Simulation summary

## ScTiGe4, film with its surfaces parallel to the (010) planes, ~9 Å thick, indexed on the ordered crystal's axes, outermost Sc replaced by Lu
optB88-vdW results
density of states within about 0.2 eV of the Fermi level: 0.622 states/eV per atom

## M-YTaO4 [C2/c, #15], Bi substitutional on Y, 1-in-8 replacement
SG4 results
substitution energy: 6.40 eV

## Co7Cu [R-3m, #166]
r2SCAN+rVV10 results
remark: doubtful: it includes the strain energy of another functional's geometry
formation energy: 0.01 eV/atom

## PdNi7Ge2Si6 [Pm, #6]
SG4 results
density of states within about 0.4 eV of the Fermi level: 0.303 states/eV per atom

## (110)-oriented Sc3BiTe2 surface [I4/mmm, #139], 8.8 Å thick layer
TM results
density of states within about 0.2 eV of the Fermi level: 0.525 states/eV per atom

## (100)-oriented CdZn2STe2 surface [I-4m2, #119], 4.2 Å thick layer
hybrid DFT (HSE06) results
calculated band gap: 2.44 eV

## Mg16O4AsS11 [Cm, #8]
r2SCAN+D3(BJ)-ATM results
calculated gap between filled and empty levels: 0.961 eV

## FePd2Ni5 [I4/mmm]
DFT (PBEsol) results
density of states within about 0.2 eV of the Fermi level: 0.924 states/eV per atom
spin polarisation near the Fermi level: -58.99 %
shear modulus (Hill average): 94.39 GPa
Young's modulus (Hill average): 247.3 GPa
elastic constant C11: 306.4 GPa
elastic constant C12: 170.2 GPa